First-principles data

When the reaction O-HfCl3* + tBuOH → O-HfCl2(OtBu)* + HCl (co-reactant's ligand exchange; following O-H* + HfCl4 → O-HfCl3* + HCl; the grafted Hf is bonded to one O and one OH of the surface) on α-cristobalite SiO2(101) with 4.9 single silanols per nm² (1.63 nm² cell) is calculated with r2SCAN+rVV10, the Bader charge of the reacting Hf atom at the transition state is 2.61 e, the Bader charge of the reacting Cl atom at the transition state is -0.69 e, the Bader charge of the reacting O atom at the transition state is -1.20 e and the Bader charge of the reacting H atom at the transition state is 0.58 e.

We ran r2SCAN+rVV10 on the etch step PF3(g) → F (on 1 Hf) + PF2 (on 2 Hf and 1 O) (PF3 breaking its P-F bond) on bare monoclinic HfO2(-111) (1.31 nm² cell) (remark: the saddle covers only a later part of the step) and found that its Bader charge of the reacting Hf atom at the transition state is 2.75 e, its Bader charge of the reacting O atom at the transition state is -1.53 e, its Bader charge of the reacting P atom at the transition state is 2.35 e and its Bader charge of the reacting F atom at the transition state is -0.74 e.

We ran r2SCAN+rVV10 on the reaction N-H* + Hf(NMe2)4 → N-Hf(NMe2)3* + HNMe2 (Hf(NMe2)4 = tetrakis(dimethylamido)hafnium) on TiN(111) capped with a complete NH layer in place of the next N layer (cell footprint 0.93 nm²) (remark: crowded by its periodic images) and found that its Bader charge of the reacting Hf atom at the transition state is 2.46 e.

We ran r2SCAN+rVV10 on the reaction HfCl4 → HfCl3* + Cl* at a full inhibitor layer of trichloro(propyl)silane (bound by Si(nPr)Cl3 → SiC3H7* + 3 Cl*; 1.3 per nm²), less one molecule per cell, on bare tungsten(110) (cell footprint 1.48 nm²) and found that its Bader charge of the reacting Hf atom at the transition state is 1.94 e and its Bader charge of the reacting Cl atom at the transition state is -0.66 e.

When the reaction HfCpCl3 → Hf(C5H5)Cl2* + Cl* (HfCpCl3 = trichloro(cyclopentadienyl)hafnium) on bare platinum(111) (cell footprint 1.07 nm²) is calculated with r2SCAN+rVV10 (remark: its electronic state is in doubt), the Bader charge of the reacting Hf atom at the transition state is 2.20 e and the Bader charge of the reacting Cl atom at the transition state is -0.45 e.

We ran r2SCAN+rVV10 on the ligand transfer F* + SiCl4 → Cl* + SiFCl3, which hands Cl to the added Hf atom (originally bonded to 6 F) on HfF₄(100) with a single extra HfF₄ formula unit (simulation cell with a 1.52 nm² cross-section parallel to the surface) and found that its Bader charge of the reacting Hf atom at the transition state is 2.86 e, its Bader charge of the reacting F atom at the transition state is -0.82 e, its Bader charge of the reacting Si atom at the transition state is 3.04 e and its Bader charge of the reacting Cl atom at the transition state is -0.65 e.

When the reaction N-Hf(NEtMe)3* + NH3 + NH3 → N-Hf(NH2)(NEtMe)2* + HNEtMe + NH3 (co-reactant's ligand exchange; following N-H* + Hf(NEtMe)4 → N-Hf(NEtMe)3* + HNEtMe; the grafted Hf is bonded to one NH and one NH2 of the surface) on β-Si₃N₄(0001) with 6.0 surface NH₂ and 6.0 surface NH species per square nanometre (cell cross-section 1.50 nm² parallel to the surface) is calculated with r2SCAN+rVV10, the Bader charge of the reacting Hf atom at the transition state is 2.48 e.

When the reaction HfCl4 → HfCl3* + Cl* (dissociative adsorption) on adsorbate-free Mo(110) (cell cross-section 1.12 nm² parallel to the surface) is calculated with r2SCAN+rVV10, the Bader charge of the reacting Hf atom at the transition state is 1.64 e and the Bader charge of the reacting Cl atom at the transition state is -0.68 e.